First-principles data

According to DFT-PBE, moissanite-6H (SiC) (initial space group P63mc, form 2) has a relative energy E_rel (reference: R3m structure) of -0.15 meV per atom.